First-principles data

compound; symmetry; system; method; remark; result
(-111) twin boundary in monoclinic HfO2 with Si substituted on a Hf site; -; charge 0, one solute atom per 1.32 nm²; DD-PBE0; not checked against measurements; Rice-Wang ΔW_sep per solute, no solute migration to a better surface site after cleavage (< 0 embrittling) 2.54 eV
vacancy of Pt beside a vacancy of Se in free-standing monolayer 1T-PtSe2; -; -; rev-vdW-DF2; "an unsure charge correction; such values missed their lab check"; double donor level (+2/+1) above Ev -0.66 eV
low-cristobalite SiO2 (101) facet terminated by single silanols at 4.9/nm²; -; "C atom (in C8H17N2Ni; bonded to 3 H and C; 1.1 Å above the adsorbate-free surface's top heavy atom) of the adsorbed product of the step O-H* + Ni(iPr-amd)2 → O-Ni(iPr-amd)* + HiPr-amd (iPr-amd = N,N'-diisopropylacetamidinato), coverage 0.61 per nm²"; PBEsol ΔSCF on r2SCAN+rVV10 geometries; "not checked against measurements; the product may have lower forms"; C 1s core-level shift with respect to C bound to 4 H atoms in gaseous CH4 -0.97 eV
the reaction Ru(CH2CHCHCH2)(PhEt)* → Ru(CH2CHCHCH)(PhEt)* + H* on Ru(10-11); -; PhEt: ethylbenzene; r2SCAN+rVV10//rev-vdW-DF2; the same calculation in rev-vdW-DF2 missed its lab check; transition-state energy referenced to the vapour-phase reactant -5.34 eV
ordered Hf0.5Zr0.5O2; Pc; Al–Y complex (Al_Zr–Y_Zr), polar orthorhombic phase, Hf and Zr in alternate (001) planes, charge -1, spin 1/2, about C1 symmetry; r2SCAN on HSE06 geometries; this charge is never the stable one; "total spin population on the Al atoms -0.01 electrons; total spin population on the Hf atoms -0.01 electrons; total spin population on the O atoms 1.02 electrons; total spin population on the Y atoms 0.00 electrons; total spin population on the Zr atoms 0.00 electrons"
atomic F on the Al-terminated Al3Ti(110) surface; -; 1.4 F atoms/nm², most stable site; rev-vdW-DF2; -; "maximum host-atom displacement 0.09 Å; elastic strain energy stored in the host lattice 0.09 eV"
In-Zn-O in the amorphous phase (In:Zn at. ratio 1:3); -; "O atom (bonded to 2 In and 2 Zn; 3.81 Å from the defect) at interstitial H (charge +1; as a hydroxyl; nearest metals Zn at 2.4 Å, Zn at 2.4 Å, Zn at 2.6 Å, In at 2.6 Å and In at 2.9 Å)"; r2SCAN; "not checked against measurements; a learned potential made the glass; without the cell's charged background, about 0.2 eV higher per unit of positive charge; with the core hole its sign may differ"; "O 1s XPS binding energy shift (initial-state approximation) referenced to the mean of all O sites in the defect-free film 0.03 eV; initial-state contribution to the O 1s binding energy shift, referenced to the same atom with no defect present 0.02 eV"
amorphous In-Zn oxide (In:Zn = 1:2); -; "Zn atom (bonded to 4 O; 2.54 Å from the defect) at interstitial H (charge -1; as a hydroxyl; nearest metals Zn at 2.2 Å, Zn at 2.4 Å, Zn at 2.5 Å, Zn at 2.5 Å and Zn at 2.6 Å)"; LAK on r2SCAN geometries; "such values missed their lab check; a learned potential made the glass; it may ionize in a larger cell; metals trap two of the electrons, and in HSE06 such forms are almost never as stable as charge +1; includes a lasting rearrangement of the glass"; zinc-67 quadrupolar coupling C_Q 19.8 MHz
non-crystalline HfSiO4; -; reaction Si-O + H2S → Si-SH + H-O of one molecule with one Si-O bond, at one 1.63 Å bond picked for a low transition state, with the attacked Si bonded to 4 O, and the leaving O to 1 Si and 1 Hf at an angle of 121° to the bond; transition-state theory on r2SCAN+rVV10; "not checked against measurements; a learned potential made the glass; other bonds change too; the search is unsure in glasses with a metal; the highest of 2 saddles; includes the molecule's move from another atom, where it may react more easily; rough, as the saddle's unstable mode wasn't resolved; no tunnelling or back reaction"; "log10 of the first-order rate constant in s⁻¹ at 400 °C for a molecule adjacent to the bond 0.4; log10 of the first-order rate constant in s⁻¹ at 900 °C for a molecule adjacent to the bond 5.6"
hydroxyl-terminated bixbyite In2O3(111) with 3.4 bridging OH groups per square nanometer; -; "surface O atom (bonded to 3 In, and to In of the adsorbate; 0.4 Å below the adsorbate-free surface's top heavy atom) beside the adsorbed product of the step O-InMe2* + H2O2 → O-InMe(OMe)* + H2O (earlier: InMe3 binds at O-H and loses Me as CH4), coverage 0.56 per nm²"; r2SCAN+rVV10; the product may have lower forms; "minimum bond distance r_min(O–In) 2.17 Å; largest bonded O–In distance 2.33 Å; distance from surface O to the bonded In atom of the adsorbate 2.08 Å"
NH2/H-terminated AlN(10-10) (one NH2 on each surface Al, one H on each surface N); -; band of the antisymmetric N-H stretch of NH2 bonded to Hf (2 modes per cell) at the reacting site before the step N-H* + N-Hf(NH2)3* → (N)2Hf(NH2)2* + NH3 (earlier: HfCl4 binds at N-H and loses Cl as HCl, then NH3 replaces the grafted group's Cl with NH2, releasing HCl (three times)), 0.9 nm² cell; r2SCAN+rVV10; -; "harmonic vibrational frequency (intensity-weighted average) 3569 1/cm; anharmonic wavenumber ν̃_anh (Morse approximation) 3411 1/cm; harmonic frequency with H replaced by D 2626 1/cm"
Nb_6/ML-MoTe2 (ML = monolayer); -; lowest form found, unreacted with the surface; HSE06+D3(BJ)//r2SCAN+rVV10; the same calculation in r2SCAN+rVV10 missed its lab check; Eb = (E_slab + n E_atom − E_cluster/slab)/n 4.46 eV
Ru(C6H5N3)2(H2O)4³⁺ (aq); -; "octahedral, doublet, ligand bound by 2 ring N, protonated at ring N ×2; ligand, in any protonation state: benzotriazole"; B3LYP-D4/C-PCM with no outer waters; -; "length of the bond between Ru and the ring N of the ligand 2.012 Å; shortest Ru–OH2 bond length 2.077 Å; longest Ru–OH2 bond length 2.095 Å"
alpha-Al2O3; R-3c; C on O's site next to Cl on O's site, charge 0, spin 1/2, about C1 symmetry, nucleus: Al with 5 O at 1.86 to 2.08 Å and 1 C at 1.90 Å, 1.9 Å from the atom with the most spin; HSE06; the isotropic part lacks core polarization; "aluminum-27 A-tensor principal value closest to zero -8.51 MHz; intermediate-magnitude principal value of the ²⁷Al hyperfine tensor -19.5 MHz; ²⁷Al principal hyperfine constant Aii (largest in magnitude) -20.2 MHz"
amorphous 10:1:1 indium-gallium-zinc oxide; -; "O atom (bonded to 2 In, 1 Ga and 1 Zn; to 3 In and 1 Ga without the defect; 2.18 Å from the defect) at an O vacancy (charge 0; the missing O was bonded to 2 Ga and 1 Zn; nearest metals Ga at 1.5 Å, Ga at 1.7 Å, Zn at 2.1 Å, Ga at 3.2 Å and In at 3.5 Å)"; HSE06 on r2SCAN geometries; "such values missed their lab check; a learned potential made the glass; it may ionize in a larger cell"; C_Q(¹⁷O) 2.90 MHz
ZrO2(-111) (monoclinic, hydroxylated, bridging OH at 4.5 nm⁻²); -; "C atom (in C4H13HfN2O; bonded to 3 H and N; one of 4 alike) of the adsorbed product of the step O-Hf(NMe2)3* + H2O → O-Hf(NMe2)2(OH)* + HNMe2 (earlier: Hf(NMe2)4 binds at O-H and loses NMe2 as HNMe2), coverage 0.75 per nm²"; PBEsol ΔSCF on r2SCAN+rVV10 geometries; "its lab check passed, but had no case like this; the product may have lower forms"; C 1s BE (vs. E_vac of the adsorbate-free surface, one-point calibration to experiment) 290.02 eV
single chlorine adatom on a free-standing 2H-WS2 monolayer compressed biaxially by 2%; -; -; HSE06; such sites, shapes and spins missed their lab check; "total magnetic moment (spin only) in charge state +1 0.0 μ_B; Cl–S bond length to the nearest neighbor (q = +1) 2.00 Å; h_Cl above the outer atomic plane (q = +1) 1.90 Å; Cl Bader charge, charge state +1 -0.13 e; total magnetic moment (spin only) in charge state 0 1 μ_B; Cl–S bond length to the nearest neighbor (q = 0) 2.49 Å"
(2×1)-reconstructed Si(100) surface with each dimer atom capped by a single H; -; etch step (*Si)2(*SiH)Si• + CF4(g) → (*Si)2(*SiH)SiF + CF3(g) (the dangling bond taking F from CF4), 1.18 nm² cell; RPBE//r2SCAN+rVV10; "r2SCAN+rVV10 missed its lab check on barriers; semilocal DFT tends to lower or remove radicals' barriers"; "forward barrier from the adsorbed state 1.06 eV; transition-state energy minus the sum of the isolated reactant energies 1.18 eV; reverse activation energy relative to the adsorbed products 1.43 eV; maximum energy increase from any state to any later state along the reaction path, counting desorption 1.18 eV"
zircon (ZrSiO4); -; diffusion of interstitial Ta, path: the lowest for long-range travel along one line, charge +2; PBEsol; not checked against measurements; "activation energy for migration 0.27 eV; volume of migration, defined as +∂Em/∂p 1.0 Å³"
Cl at the (114)[1-10] Σ9 STGB of fcc Rh; -; substituting for Rh, 3.26 solute atoms per nm²; r2SCAN; the solute changed the boundary's structure; "smallest distance between an chlorine atom and any rhodium atom 2.41 Å; minimum Cl-Cl distance 2.69 Å; Cl solute Bader net charge -0.38 e; solute-induced expansion normal to the boundary (relative to the clean boundary) 0.08 Å"
amorphous 2:1:1 indium-gallium-zinc oxide; -; "O atom (bonded to 1 In and 2 Ga; 3.14 Å from the defect) at an O vacancy (charge 0; the missing O was bonded to 1 In and 2 Ga; nearest metals Ga at 1.1 Å, Ga at 1.7 Å, In at 2.6 Å, In at 3.0 Å and Zn at 3.3 Å)"; r2SCAN; "such values missed their lab check; a learned potential made the glass"; "C_Q(¹⁷O) -3.85 MHz; quadrupolar asymmetry parameter ηQ 0.20"
non-crystalline Y2Si2O7; -; one triplet O2 molecule, at one cell's lowest site, centred 2.59 Å from the nearest atom of the undisturbed glass, closest contact O to O 2.69 Å; PBE0-D3(BJ) on r2SCAN+rVV10 geometries; "not checked against measurements; a learned potential made the glass; the search can miss sites where the gas takes an electron or reacts"; dissolution energy (referenced to the free gas, negative if favorable) 0.22 eV
gas-phase abstraction Al(N(CH3)2)3 + NH2 → Al(CH3NCH2)(N(CH3)2)2 + NH3; -; -; transition-state theory with Eckart tunneling on r2SCAN-D4//ωB97X-D3(BJ); "in ωB97M-V at 300 °C it's limited by collisions, so only an upper bound; overstated, as the saddle lies below the reactants"; "log10 of the bimolecular rate constant in cm³/(molecule·s) at 100 °C (high-pressure limit) -9.2; log10 of the bimolecular rate constant in cm³/(molecule·s) at 200 °C (high-pressure limit) -9.2; log10 of the bimolecular rate constant in cm³/(molecule·s) at 300 °C (high-pressure limit) -9.1; log10 of the bimolecular rate constant in cm³/(molecule·s) at 400 °C (high-pressure limit) -9.1"
4H-SiC; P63mc; As on Si's site next to Sc on Si's site, 4H polytype, charge +1, spin 1/2, on the hexagonal site of Si and the quasi-cubic site of Si, about Cs symmetry, nucleus: Sc with 5 C at 2.09 to 2.89 Å, part of the defect, 2.16 Å from the atom with the most spin; PBEsol on HSE06 geometries; not checked against measurements; ⁴⁵Sc quadrupolar coupling constant CQ 13.4 MHz